[CCSD(T)//ωB97X-D3(BJ)] gas-phase dissociative electron attachment e⁻ + AlMe3(AsH3) → AlMe2(AsH3)⁻ (as loosely held pieces) + CH3 (remark: not checked against measurements): thermochemical onset at 0 K = 2.73 eV
[r2SCAN] interstitial nitrogen in the asymmetric Σ75 52.2° grain boundary (3 -4 0)/(2 -11 10) of body-centred cubic molybdenum, site ranked 104 of 147 by stability with a machine-learned interatomic potential (1 = most stable), 0.67 solute atoms/nm² (remark: not checked against measurements): solute energy relative to that at its most favourable site in bulk Mo (negative values indicate a segregation tendency) = -0.66 eV
[transition-state theory on HSE06-D3(BJ)//r²SCAN+rVV10 with a CCSD(T) cluster correction] (101) surface of α-cristobalite SiO2 with 4.9 Q³ silanols per nm², reaction O-Si(SiCl3)Cl2* + H2O → O-SiCl2(OH)* + SiHCl3 (co-reactant's ligand exchange; following O-H* + Si2Cl6 → O-Si(SiCl3)Cl2* + HCl; the grafted Si is bonded to one O of the surface; SiCl3 = trichlorosilyl), simulation cell of area 1.63 nm² (remark: r2SCAN+rVV10 missed its lab check on barriers; a higher saddle may lie on the way; other bonds change too): log10 of the gas-surface reaction rate per available site (s⁻¹) at a reactant partial pressure of 1 Torr and 100 °C = -16.1, log10 of the gas-surface reaction rate per available site (s⁻¹) at a reactant partial pressure of 1 Torr and 200 °C = -12.3, log10 of the gas-surface reaction rate per available site (s⁻¹) at a reactant partial pressure of 1 Torr and 300 °C = -9.9, log10 of the gas-surface reaction rate per available site (s⁻¹) at a reactant partial pressure of 1 Torr and 400 °C = -8.1, log10 surface reaction rate constant (s⁻¹, from the adsorbed state, 100 °C) = -13.6, log10 surface reaction rate constant (s⁻¹, from the adsorbed state, 200 °C) = -8.1
[rev-vdW-DF2//r²SCAN+rVV10] (01-12) GaF3 with one additional GaF3 unit, reaction Ga* + 3 F* + PMe3(g) → GaF3(PMe3)(g) at the added Ga atom (originally bonded to 6 F), cell area 2.01 nm² (remark: not checked against measurements): overall ΔE per removed atom = 0.51 eV
[r2SCAN] amorphous oxide of Ga and Zn in the atomic ratio 1:2, Ga atom (bonded to 4 O; 3.21 Å from the defect) at an O vacancy holding two H (charge 0; as two H on metals; the missing O was bonded to 1 Ga and 3 Zn; nearest metals Zn at 2.0 Å, Ga at 2.2 Å, Zn at 2.3 Å, Zn at 2.3 Å and Ga at 3.3 Å) (remark: not checked against measurements; a learned potential made the glass; with the core hole its sign may differ): Ga 1s binding energy shift in the initial-state approximation, relative to the Ga mean in the pristine film = -0.17 eV, initial-state Ga 1s core-level shift (CLS) from the same atom's binding energy in the pristine structure = -0.20 eV
[RPBE] V adatom on Cu(110) (remark: the same calculation in r2SCAN+rVV10 missed its lab check on barriers; the adatom is metastable, as it's lower once it enters or rearranges the surface): lowest hopping diffusion barrier = 0.158 eV, surface migration energy by the hopping mechanism, second easiest direction = 1.314 eV, E_a (exchange mechanism, adatom with surface atom) = 0.207 eV
[rev-vdW-DF2] CH2C(C)CH* → CH2CC* + CH* on D0₂₃ ZrAl3(110) (Al-terminated) (remark: not checked against measurements): surface reaction energy ΔE, each adsorbate in its own cell = 0.53 eV
[DD-PBE0 on HSE06 geometries] zinc-blende GaP [F-43m], Si on Ga's site next to Si on Ga's site, charge +1, spin 1/2, about C2v symmetry, nucleus: Ga with 4 P at 2.35 to 2.39 Å, 3.78 Å from the atom with the most spin, mean of 4 alike: local spin population from Voronoi analysis = 0.003 electrons